| Compound | Symmetry | Case | Method | Remark | Result |
|---|---|---|---|---|---|
| (101)-oriented alpha-cristobalite SiO$_{2}$ with 4.9 Q3 Si-OH surface sites per nm² | - | band of the bend of OH bonded to Si (mixed with the rock of CH3 bonded to N; the higher in wavenumber of 2 such; one mode per cell) at the reacting site after the step O-HfCl3* + MeNH2 → O-HfCl2(NHMe)* + HCl (earlier: HfCl4 binds at O-H and loses Cl as HCl), 1.6 nm² per periodic cell | PBEsol | not checked against measurements; another conformer than in r2SCAN+rVV10; the product may have lower forms; rough, from few k-points | infrared intensity (per cell, summed over both in-plane directions) 39 km/mol |
| interstitial O near the a-HfO$_{2}$/a-Al$_{2}$O$_{3}$ interface | - | interface 1, depth 1.7 Å into a-Al$_{2}$O$_{3}$, CN(Al) = 2 and CN(Hf) = 1 for charge +2, CN(Al) = 3 for charge -2 | HSE06 | one site in one model; the defect moves or rebonds away from this site; its depth differs with its charge; this method missed its lab check | isotropic O-17 hyperfine coupling of the atom with the most spin (charge state +1) -51.9 MHz |
| BAs (F-43m) with Ge on 6.25% of the As sites (2.3×10²¹ cm⁻³) | - | periodic array of neutral dopants, at the undoped r2SCAN lattice, site symmetry -43m | r²SCAN | not checked against measurements | mean nearest-neighbor distance of Ge 2.081 Å; displacement of Ge from the lattice site 0.00 Å; mean nearest-neighbor distance of the replaced atom in the undoped host 2.072 Å |
| the product complex of the gas-phase ligand exchange Ti(N(CH3)2)4 + AlI3 → Ti(N(CH3)2)3I + Al(N(CH3)2)I2 | - | singlet | PBE0-D3(BJ)//ωB97X-D3(BJ) | not checked against measurements | enthalpy at 298 K relative to the separated reactants -216.0 kJ/mol |
| clean Si(100) surface with the p(2×2) buckled-dimer reconstruction | - | one impact of a neutral 25 eV C atom, snapshot at peak force on a projectile launched straight down at a 0 K slab, toward a spot 0.1 Å from the highest Si atom, on a line 0.10 Å from a top Si and 1.82 Å from another Si 1.4 Å below the top | PBEsol on r2SCAN geometries | not checked against measurements; one trajectory, not a mean | potential energy (relative to the slab at rest and the projectile far away) 16.62 eV |
| one Sn atom adsorbed on θ-TaN(0001) with NH occupying every site of the next N layer | - | not reacted with the substrate | PBEsol | the same calculation in r2SCAN+rVV10 missed its lab check; the program warned about an electronic state; an idealized termination | binding energy against the free atom (positive if bound) 2.82 eV |
| the reaction CH* → C* + H* on Al-terminated γ-TiAl(110) precovered with 15.3 Al per nm² | - | 1.37 nm² cell | harmonic transition-state theory on RPBE//rev-vdW-DF2 | - | log10 of the forward rate constant in s⁻¹ (200 °C) -2.0; log10 of the forward rate constant in s⁻¹ (300 °C) 0.7; log10 of the forward rate constant in s⁻¹ (400 °C) 2.6; log10 of the backward rate constant in s⁻¹ (300 °C, per site at unit coverages) -1.4 |
| indium gallium zinc oxide | R3m | Pb on the In site, ordered structure, charge state +1, phonon-carrier scattering neglected, defect concentration 1×10²⁰ cm⁻³, directionally averaged | PBEsol (partly with r2SCAN force constants) + T-matrix and Boltzmann transport | the same calculation in r2SCAN missed its lab check on dopants that give free carriers; the defect's scattering is probably a little low; the real, disordered material conducts heat much less well | lattice thermal conductivity at 300 K (with only the defect's force-constant change) 22.2 W/(m K) |
| 2H-tungsten disulphide | P6$_{3}$/mmc | pair made of a W-site vacancy and the H interstitial, 2H polytype, at the measured lattice, charge -1, Cs symmetry, local vibrational mode: the highest of 3, mainly a stretch of S-H | r²SCAN | the ground state's spin is unsure | isotope shift of the harmonic wavenumber (D in place of the defect's H) -725.2 cm-1; harmonic H/D wavenumber ratio (D in place of the defect's H) 1.393; isotope shift of the harmonic wavenumber (³⁴S in place of ³²S at an S 1.35 Å from the defect's H) -2.2 cm-1 |
| HZO | Pc | W on the Hf site, polar orthorhombic phase, Hf and Zr in alternate (001) planes, charge 0, spin 1, about C1 symmetry, nucleus: O with 1 Hf at 2.05 Å, 1 W at 2.12 Å and 1 Zr at 2.13 Å, 2.12 Å from the atom with the most spin | r2SCAN on HSE06 geometries | in a test radical the isotropic part was over 25% off the all-electron value | isotropic ¹⁷O hyperfine coupling a -2.87 MHz; axial ¹⁷O hyperfine coupling b (A∥ = a + 2b) 1.52 MHz |
| amorphous oxide of Ga and Zn in the atomic ratio 1:5 | - | O atom (bonded to 1 Ga and 2 Zn; 1.59 Å from the defect) at interstitial H (charge -1; as a hydroxyl; nearest metals Zn at 2.4 Å, Ga at 2.4 Å, Zn at 2.5 Å, Zn at 2.7 Å and Zn at 2.7 Å) | r²SCAN | such values missed their lab check; a learned potential made the glass; metals trap two of the electrons, and in HSE06 such forms are almost never as stable as charge +1; includes a lasting rearrangement of the glass | quadrupole coupling C_Q of ¹⁷O 3.93 MHz; field-gradient asymmetry η 0.42 |
| bare, unpassivated NiSi(010) (space group No. 62, Pnma setting, b shortest) | - | surface Si atom (bonded to 4 Ni and Si, and to Ga of the adsorbate; 0.2 Å above the adsorbate-free surface's top heavy atom) beside intact adsorbed GaCl3, surface coverage 0.89 nm⁻² | r2SCAN on r2SCAN+rVV10 geometries | the thin slab distorts; the surface is metastable, as it has a lower form; partly dissociated, with a bond stretched by over 18%; at best metastable, as a reacted form is lower | Bader charge of Si (ground state) 0.23 e; Bader charge of Si (with the core hole, counting its charge) -0.59 e |
| amorphous In-Ga-Zn oxide (In:Ga:Zn = 3:2:1) | - | Ga atom (bonded to 4 O; 3.02 Å from the defect) at interstitial H (charge -1; as H on metal; nearest metals In at 1.8 Å, In at 2.2 Å, Ga at 3.0 Å, Zn at 3.6 Å and In at 3.7 Å) | r²SCAN | not checked against measurements; a learned potential made the glass; usually not the lowest form at this charge; includes a lasting rearrangement of the glass; without the cell's charged background, about 0.2 eV higher per unit of positive charge; with the core hole its sign may differ | initial-state Ga 1s binding-energy shift (relative to its element's mean in the defect-free film) 0.49 eV; initial-state Ga 1s binding-energy shift (relative to the same atom without the defect) 0.29 eV |
| amorphous In-Ga-Zn oxide (In:Ga:Zn = 2:1:3) | - | O atom (bonded to 2 Ga and 1 Zn at 1.84 to 1.98 Å), defect-free, quenched sample 3 | r²SCAN | such values missed their lab check; a learned potential made the glass | quadrupole coupling C_Q of ¹⁷O 4.88 MHz; field-gradient asymmetry η 0.73 |
| reaction ZrBr* + H* → Zr* + HBr* on Al-terminated D023-ZrAl3(110) | - | - | RPBE//rev-vdW-DF2 | a lower minimum lies just before the saddle; the top lies below the separated reactants or products | activation barrier from the separately adsorbed reactants 2.55 eV |
| dissociation of adsorbed H$_{2}$ into 2 H adatoms on Ir(111) with NH preadsorbed at 7.8 nm⁻² | - | slab cell with a surface area of 1.03 nm² | r2SCAN+rVV10//rev-vdW-DF2 | the same calculation in rev-vdW-DF2 missed its lab check on clean surfaces' barriers; the layer rearranges into a lower form than its reference; the layer has a lower arrangement that the search missed; the barrier may be too high, as the path starts above the reactants' lowest state; counts from the reactant's rearranged layer; the top may be too high, as its layer is in a higher form than the reactant's; the saddle is mainly another motion than the bond's breaking | activation barrier from the adsorbed reactant 0.63 eV |
| rutile TiO2 | P42/mnm | interstitial H, net spin 0 μB at charge +1 and 1 μB at charge 0 | DD-r2SCAN | depends on the cell's size; from an extrapolated curve; such values missed their lab check | relaxation energy (charge 0, from the geometry of charge +1) 0.80 eV; Huang Rhys factor (charge 0, from the geometry of charge +1) 22 |
| N solutes at the coherent Σ3 (112) twin, tilt axis [1$\bar{1}$0], in bcc W | - | interstitial, 1.36 solute atoms/nm² | r²SCAN | - | shortest N-W distance 2.02 Å; Bader charge of the N solute -1.66 e; expansion normal to the boundary, relative to the clean one 0.05 Å |
| RhAl | Pm-3m | W on Rh's site, rich limits set by the pure elements or spontaneous vacancies, ignoring other compounds | RPBE on r2SCAN geometries | not checked against measurements | solution energy (Rh-rich, W from bulk W) 2.70 eV; solution energy (Al-rich, W from bulk W) 1.11 eV |
| amorphous oxide with a metal composition of In:Ga:Zn = 4:2:3 | - | Zn atom (bonded to 4 O; 3.75 Å from the defect) at interstitial H (charge -1; as H on metal; nearest metals Zn at 1.6 Å, In at 2.0 Å, Zn at 2.7 Å, Zn at 2.8 Å and Zn at 3.1 Å) | r²SCAN | such values missed their lab check; a learned potential made the glass; usually not the lowest form at this charge; includes a lasting rearrangement of the glass | quadrupole coupling C_Q of ⁶⁷Zn 15.2 MHz; field-gradient asymmetry η 0.75 |
| amorphous oxide of Ga and Zn in the atomic ratio 1:2 | - | O atom (bonded to 1 Ga and 2 Zn; 3.63 Å from the defect) at an O vacancy (charge 0; the missing O was bonded to 1 Ga and 2 Zn; nearest metals Zn at 1.3 Å, Ga at 1.6 Å, Zn at 2.2 Å, Zn at 3.4 Å and Ga at 3.4 Å) | LAK on r2SCAN geometries | such values missed their lab check; a learned potential made the glass | quadrupole coupling C_Q of ¹⁷O 4.64 MHz |
| reaction Rh(hfac)(CO)2* → Rh(hfac)(CO)* + CO* on Rh(100) | - | hfac: hexafluoroacetylacetonate | RPBE//rev-vdW-DF2 | - | activation barrier from the adsorbed reactant 0.19 eV; energy of the transition state relative to the gas-phase reactant -1.18 eV |
| single Co adatom on the Mo(110) surface alloy with 25 at.% Mg in the outermost layer | - | - | transition-state theory on PBEsol with r2SCAN+rVV10's prefactor | not checked against measurements; functionals disagree on its spin; the added element's arrangement is assumed | rate per path of hopping in the easiest direction (25 °C) 2.3e-10 s⁻¹; rate per path of hopping in the easiest direction (100 °C) 7.9e-06 s⁻¹; rate per path of hopping in the easiest direction (250 °C) 1.1 s⁻¹; rate per path of hopping in the easiest direction (400 °C) 820 s⁻¹ |
| m-zirconium oxide | - | pair made of Cl on the O site and an O-site vacancy, charge 0, spin 1/2, on the O site with 3 Zr at a mean 2.09 Å and the O site with 3 Zr at a mean 2.09 Å, about C1 symmetry, nucleus: O with 4 Zr at 2.11 to 2.29 Å, 2.11 Å from the atom with the most spin | HSE06 | - | principal ¹⁷O hyperfine value (smallest in size) 5.97 MHz; principal ¹⁷O hyperfine value (middle in size) 8.28 MHz; principal ¹⁷O hyperfine value (largest in size) -13.3 MHz; core-polarization part of the isotropic ¹⁷O hyperfine coupling 3.40 MHz |
| reactant complex of the gas-phase ligand exchange WH2Cp2 + Al(N(CH3)2)3 → WH(N(CH3)2)Cp2 + AlH(N(CH3)2)2 | - | S = 0 | ωB97X-D3(BJ) | - | Al-H distance (bond that the reaction forms) 1.90 Å; Al-H Mayer bond order (bond that the reaction forms) 0.20 |
| gas-phase protolysis Ir(acac)(CO)2 + (CH3)2NNH2 → Ir(CH3N(CH3)NH)(CO)2 + Hacac | - | Hacac: acetylacetone (enol), acac: acetylacetonate | PW6B95-D3(BJ)//ωB97X-D3(BJ) | the same calculation in ωB97M-V missed its lab check on transition metals' reaction enthalpies | reaction enthalpy at 298 K 64.2 kJ/mol |
| gas-phase reaction Ru(acac)2(CO) + cyclo[NHSiH2NHSiH2] → RuH(cyclo[NSiH2NHSiH2])(acac)2(CO) | - | second reactant: a molecular model of a silazane ring of two Si; surface modeled: silicon nitride; acac: acetylacetonate | ωB97X-D3(BJ) | a structure keeps a stray imaginary mode | activation entropy at 298 K and 1 bar (from separated reactants, singlet path) -182.9 J/(mol K); zero-point contribution to the activation enthalpy (from separated reactants, singlet path) -3.1 kJ/mol |
| aminated monoclinic HfO2(001), with 3.8 bridging NH2 and 3.8 bridging OH per nm² | - | surface Hf atom (bonded to 5 O and N, and to O of the adsorbate; 1.2 Å below the adsorbate-free surface's top heavy atom) beside intact adsorbed MeOH, coverage 0.95 per nm² | HSE06 ΔSCF on r2SCAN+rVV10 geometries | its lab check passed, but had no case like this; the surface is metastable, as it has a lower form; its calibration, in a metal, may not carry over; less sure for a transition metal in a compound | core-level Hf 4f7/2 binding energy (from the vacuum level of the adsorbate-free surface, calibrated to one measured line) 20.63 eV |
| bare WC(0001), ending in W | - | ordered monolayer of the phosphonic acid C18H39O3P (R-PO(OH)2 → RPO3H* + ½ H2, R = octadecyl), 1-molecule cell, 4.55 molecules/nm² | rev-vdW-DF2 | this kind of calculation missed its lab check | monolayer thickness (from the uncoated surface's top atom to the molecules', not counting H) 21.3 Å |
| amorphous oxide with a metal composition of In:Ga:Zn = 3:1:1 | - | O atom (neighbours Ga at 1.80 Å (which has 4 O), Ga at 1.82 Å (3 O); 3.84 Å from the defect) at an O vacancy holding one H (charge -1; as H on metal; the missing O was bonded to 2 In, 1 Ga and 1 Zn; nearest metals Zn at 2.0 Å, Ga at 2.1 Å, In at 2.3 Å, In at 2.5 Å and In at 3.2 Å) | LAK on r2SCAN geometries | such values missed their lab check; a learned potential made the glass; it may ionize in a larger cell; metals trap two of the electrons, and in HSE06 such forms are almost never as stable as charge +1 | quadrupole coupling C_Q of ¹⁷O 4.08 MHz; field-gradient asymmetry η 0.77 |
| Ga$_{2}$O$_{3}$ with an amorphous structure | - | Ga atom (bonded to 5 O; 2.45 Å from the defect) at interstitial H (charge -1; as a hydroxyl; nearest metals Ga at 2.4 Å, Ga at 2.5 Å, Ga at 2.7 Å, Ga at 2.7 Å and Ga at 2.8 Å) | LAK on r2SCAN geometries | such values missed their lab check; a learned potential made the glass; metals trap two of the electrons | quadrupole coupling C_Q of ⁷¹Ga -10.3 MHz |
| hydroxylated bixbyite In$_{2}$O$_{3}$(111) with 3.4 bridging OH/nm² | - | reaction OH* + NH3 → NH2* + H2O (surface group's replacement), in-plane supercell area 1.78 nm² | rev-vdW-DF2//r2SCAN+rVV10 | not checked against measurements; the barrier may be largely the molecule's release from another site | activation barrier (from the adsorbed state) 0.99 eV; transition-state energy (relative to the separated reactants) 0.00 eV; reverse barrier (from the adsorbed products) 0.49 eV; overall barrier (largest rise from any state to a later one, desorption included) 1.25 eV |